Computed values

Formula; Symmetry; Method; Remark; Enthalpy of formation [eV per atom]
Rb4Al3In3; Imm2; MACE-MPA-0 (machine-learned potential); -; 0.02
Cr5Ir4; I4/mmm, tetragonal; HSE; -; 0.63
FePdPt4; P4/mmm, tetragonal; HSE; doubtful: it includes the strain energy of another functional's geometry; -0.25
O4TiV; P212121, orthorhombic; r²SCAN; -; -2.96
Hg2Mg2S7Zn3; Cm, monoclinic; HSE; -; -0.90
Ge2Se2SnTe; P3m1, trigonal; GGA-PBEsol; -; -0.25
B4Co2Ta; Immm, orthorhombic; GGA-PBEsol; -; -0.59
Ag2HgI2S; Cmc21, orthorhombic; GGA-PBEsol; -; -0.30
GeSi2Sn; P2/m, monoclinic; MS-B86bl; -; 0.15
Pt5S4Se6; P3m1, trigonal; r2SCAN+D3(BJ); -; -0.46
Sr3Pd2As3; Cmcm; HSE; doubtful: it includes the strain energy of another functional's geometry; -1.13
C4Nb3Y2; C2/m, monoclinic; HSE; doubtful: it includes the strain energy of another functional's geometry; -0.65
MgO3Zn2; P-3m1, trigonal; r²SCAN; -; -2.01
B4Mg2Rh5; Fmmm, orthorhombic; r²SCAN; -; -0.46
Au2Zn2In; P4/mbm; PET-OMat-S (machine-learned potential); -; -0.17
Sc3IrGa2Al3; P-62m; GGA-PBEsol; -; -0.81